Computed values

According to r2SCAN on HSE06 geometries, the Ga_Al-Cu_i associate in corundum (Al2O3) (charge +3, spin 1, about C1 symmetry, nucleus: Ga with 6 O at 1.85 to 2.20 Å, part of the defect, 3.78 Å from the atom with the most spin) has a ⁶⁹Ga quadrupolar coupling constant CQ of 17.1 MHz and a net spin within the atom's Voronoi cell of 0.002 electrons.
At the DFT (r2SCAN) level, an In atom (bonded to 6 O; 3.76 Å from the defect) at interstitial H (charge +1; as a hydroxyl; nearest metals Zn at 2.4 Å, Zn at 2.5 Å, In at 2.6 Å, Zn at 2.6 Å and Zn at 3.0 Å) in a-InZnO (In:Zn = 2:1) (remark: not checked against measurements; a learned potential made the glass; without the cell's charged background, about 0.2 eV higher per unit of positive charge; with the core hole its sign may differ) shows an initial-state In 1s core-level binding energy shift relative to the In average in the defect-free film of 0.24 eV and a ΔEB(In 1s, initial state) with respect to the same site in the defect-free cell of 0.15 eV.
At the DFT (r2SCAN) level, an isolated [001] nanowire with a diameter of 0.84 nm, made of RhSi (space group Pnma) (26-atom Rh13Si13 repeat unit) shows a fraction of bulk bonds broken in the ideal cut (bond cutoff 2.89 Å) of 28 % and a fraction of undercoordinated atoms in the ideal bulk-cut structure of 73 %.
At the r2SCAN-D4/SMD//B3LYP-D4 with no outer waters level, the aqueous equilibrium [Pt(C2H8N2)(H2O)2]²⁺ + C2H8N2 ⇌ [Pt(C2H8N2)2]²⁺ + 2 H2O (ligand, in any protonation state: ethylenediamine) (remark: the same calculation in ωB97M-V/SMD missed its lab check; the method's mean absolute error on like measurements is 10.1 log units) shows a log10 K_assoc at T = 25 °C of 29.9.
According to DFT (r2SCAN), a Zn atom (bonded to 4 O; 2.42 Å from the defect) at interstitial H (charge -1; as H on metal; nearest metals In at 1.8 Å, In at 2.0 Å, Zn at 2.4 Å, Zn at 2.7 Å and In at 3.2 Å) in a-In–Ga–Zn–O with cation ratio In:Ga:Zn = 2:1:2 (remark: not checked against measurements; a learned potential made the glass; usually not the lowest form at this charge; without the cell's charged background, about 0.2 eV higher per unit of positive charge; with the core hole its sign may differ) has an initial-state Zn 1s core-level binding energy shift relative to the Zn average in the defect-free film of -0.76 eV and a ΔEB(Zn 1s, initial state) with respect to the same site in the defect-free cell of -0.55 eV.
At the DFT-PBEsol level, the band of the antisymmetric C-H stretch of CH3 bonded to N (the lower in wavenumber of 2 such; 7 modes per cell) at the reacting site after the step Mg-O-H* + Hf(NMe2)4 → Mg-O-Hf(NMe2)3* + HNMe2 (earlier: MgCp2 binds at O-H and loses Cp as CpH, then H2O replaces the grafted group's Cp with OH, releasing CpH) on hydroxylated α-cristobalite SiO2(101) (single silanols, 4.9 OH/nm²) (cell covering 1.6 square nanometres) (remark: not checked against measurements; the product may have lower forms; rough, from few k-points) shows an IR band intensity per simulation cell (sum over both field directions parallel to the surface) of 230 km/mol.
At the B3LYP-D4/C-PCM level, the second transition state in the aqueous cleavage of the Si-N bond of Si(NHSiH3)2F-NHSiH3 (a cluster model of silicon nitride) by acetic acid (3 further explicit waters, etchant at 1 mol/L, associative path; at this point: Si-N breaks) shows an interatomic distance r(Si-N) for the bond to the departing group of 2.618 angstrom and an imaginary frequency magnitude of 103 1/cm.
According to DFT (r2SCAN), Mn migration by the vacancy mechanism in Ta2AlC (space group P63/mmc) (on Al's site, paired with a vacancy of Al) has a Mn magnetic moment at the saddle point of 3.86 μB, a relaxation volume at the saddle point of 2.4 Å^3, a closest Mn-Al contact in the saddle-point configuration of 2.53 angstrom and a closest Mn-Ta contact in the saddle-point configuration of 2.64 angstrom.
At the r2SCAN on HSE06 geometries level, Ge on Y's site next to Hf on Y's site in cubic Y2O3 (space group Ia-3) (charge -1, spin 1/2, on the Y site with 6 O at a mean 2.28 Å and the Y site with 6 O at a mean 2.28 Å, about C1 symmetry, nucleus: Y with 6 O at 2.20 to 2.35 Å, 3.42 Å from the atom with the most spin) (remark: the isotropic part lacks core polarization) shows a ⁸⁹Y Fermi contact coupling a_iso of -8.39 MHz and an anisotropic ⁸⁹Y hyperfine parameter b (A∥ = a + 2b) of -1.83 MHz.
According to rev-vdW-DF2//r2SCAN+rVV10, the reaction Sn(NH2)4* → Sn vacancy + Sn(NH2)4(g) at a top Sn atom (originally bonded to 5 O and 1 F) on fluorinated (110) face of rutile-phase SnO2 carrying 9.3 fluorine atoms per square nanometer (simulation cell with a 1.29 nm² cross-section parallel to the surface) (remark: not checked against measurements; a state is an ion pair, not a neutral adsorbed molecule; a state may be metastable; sensitive to the slab's thickness) has an energy required for desorption of the etch product of 3.62 eV.
According to PBEsol on HSE06 geometries, the La_Hf defect in monoclinic HfO2 (charge +2, spin 3/2, about C1 symmetry, nucleus: O with 1 O at 2.09 Å and 4 Hf at 2.20 to 2.45 Å, 8.04 Å from the atom with the most spin) (remark: a lower, rearranged state exists) has a ¹⁷O isotropic hyperfine coupling constant of -17.5 MHz, a ¹⁷O anisotropic HFCC A_aniso (A∥ = A_iso + 2A_aniso) of -20.3 MHz, a nuclear quadrupole coupling constant of ¹⁷O of -5.64 MHz and a net spin within the atom's Voronoi cell of 0.388 electrons.
According to DFT (r2SCAN), near-interfacial V_O in an amorphous La2O3/HfO2 bilayer, both layers amorphous (1.2 Å into the amorphous La2O3 from interface 1, total charge +1, reaction: H in the O vacancy → the vacancy + H on a nearby anion) (remark: one path at one site in one model; an end point may not be fully relaxed; may include a change elsewhere in the stack; only H's modes are counted; not checked against measurements) has a forward-barrier shift from zero-point motion with hydrogen of -0.019 eV, a ZPE correction to Ea,fwd with D in place of H of -0.013 eV, a zero-point shift of the backward barrier, protium of -0.137 eV, a zero-point vibrational energy correction to the reverse activation barrier, deuterium isotope of -0.097 eV, a zero-point energy of the products minus that of the reactants, with hydrogen of 0.118 eV and a reaction-energy shift from zero-point motion for ²H of 0.083 eV.
At the r2SCAN with semicore states level, an O atom (bonded to 1 In and 2 Ga at 1.85 to 2.10 Å) in a-In–Ga–Zn–O with cation ratio In:Ga:Zn = 1:4:1 (melt-quench model no. 5, without defects) (remark: such values missed their lab check; a learned potential made the glass) shows a ¹⁷O NMR quadrupolar coupling parameter C_Q of 5.85 MHz.
At the DD-PBE0 level, interstitial H in amorphous In-Al-Zn-O with an In:Al:Zn atomic ratio of 3:1:2 (N = 154 atoms, sample 4, EF − E_CBM = 0, with respect to ½H2) (remark: a learned potential made the glass; not checked against measurements; includes a lasting rearrangement of the glass) shows a formation energy of a hydroxyl with two nearby trapped electrons at the most stable site in charge state -1 of -0.45 eV.
At the DFT-PBEsol level, Zn0.67Mg0.33O (wurtzite), La content 4.17% of cation sites, compensating cation vacancies 2.08% of cation sites (σ = 0, monodomain, single SQS configuration, Zn29Mg16La2O48) (remark: the same calculation in r2SCAN+rVV10 missed its lab check) shows a piezoelectric strain coefficient d33 of 18.3 pm/V, a piezoelectric strain coefficient d31 of -7.8 pm/V, a piezoelectric strain coefficient d15 of -10.8 pm/V and an effective thin-film piezoelectric constant d33,f, clamped in plane, along c of 9.74 pm/V.
At the DD-RSH-CAM + a hydrogenic model with r2SCAN's band mass level, the Mg_Al defect in ordered Ga0.5Al0.5Sb (space group P-4m2) (chemically ordered alloy) (remark: spin-orbit coupling matters here, and is left out; this method missed its lab check) shows an ε(0/1−) − Ev of 0.02 eV and an Ec − ε(0/1−) of 1.14 eV.
At the RPBE on r2SCAN geometries level, the Pt_i defect in W2C (space group P-31m) (remark: not checked against measurements) shows a dissolution energy of Pt, referenced to bulk Pt of 4.54 eV.
At the hybrid DFT (HSE06) level, Al on Hf's site in a stack of monoclinic HfO2(010) between Mo(110) electrodes (8.2 Å from the electrode's outer plane at interface 1, in the monoclinic HfO2, at a site bonded to 7 O, 9.4×10¹³ per cm²) (remark: one site in one model; a hybrid's energy for a metal is a doubtful reference; not checked against measurements) shows a formation energy with EF pinned to the electrode's Fermi level, against fcc Al and hcp Hf of 2.30 eV.
According to DFT (r2SCAN), the Rh_In defect in ZB InP (M_tot = 0 μ_B at q = +2, M_tot = 1 μ_B at q = +1) has a ΔQ (+2/+1) of 2.30 amu^½ Å and a max. atomic displacement, +2/+1 of 0.11 angstrom.
According to DD-r2SCAN, In on Zn's site next to N on O's site in wurtzite ZnO (space group P63mc) (in its lowest form at each charge) (remark: its two charges lie on unlike sites or axes; not checked against measurements) has an ε(1+/0) − Ev of 1.09 eV, a pressure derivative of the (+1/0) level position above the valence-band maximum of -14 meV/GPa and a pressure derivative of the (+1/0) level depth below the conduction-band minimum of 30 meV/GPa.
At the hybrid DFT (HSE06) level, missing O atom near the interface of a SiO2 film on Si(110) (0.7 Å into the amorphous SiO2 from interface 1, total charge 0, reaction: Si-Si + H2 → Si-H + H-Si) (remark: one path at one site in one model; may include a change elsewhere in the stack; not checked against measurements) shows an energy of the initial state with respect to the neutral site plus free H2 of 0.36 eV, an apparent activation energy relative to the separated neutral site and gas-phase H2 of 1.86 eV and an energy of the reaction-path end point relative to the neutral site and H2 at infinite separation of -0.62 eV.
According to DFT (r2SCAN), a Ga atom (bonded to 4 O; 3.15 Å from the defect) at an O vacancy (charge +2; the missing O was bonded to 2 Ga and 1 Zn; nearest metals Ga at 2.7 Å, Ga at 3.2 Å, Ga at 3.3 Å, Zn at 3.4 Å and Ga at 3.5 Å) in a-GaZnO (Ga:Zn = 1:1) (remark: not checked against measurements; a learned potential made the glass; includes a lasting rearrangement of the glass; without the cell's charged background, about 0.2 eV higher per unit of positive charge; with the core hole its sign may differ) has an initial-state Ga 1s core-level binding energy shift relative to the Ga average in the defect-free film of 0.38 eV and a ΔEB(Ga 1s, initial state) with respect to the same site in the defect-free cell of 0.01 eV.
According to harmonic transition-state theory on optB88-vdW//rev-vdW-DF2, the reaction Si3H8* → SiH3SiHSiH3* + H* on Ni/Si-terminated NiSi(111) precovered with 2.6 PF3 per nm² (1.16 nm² cell) (remark: the same calculation in rev-vdW-DF2 missed its lab check on clean surfaces' barriers) has a base-10 logarithm of the per-site reverse rate constant in s⁻¹ at 300 °C and unit coverages of -0.3.
At the HISS level, substitutional C on the Si site with added H near the Si4O5N2/Si(001) interface (depth in Si = 3.5 Å, relative to interface 1) (remark: one site in one model; the same calculation in HSE06 missed its lab check) shows an E(+1/0) − EV, with EV of Si of 0.34 eV and an E(0/-1) − EV, with EV of Si of 1.40 eV.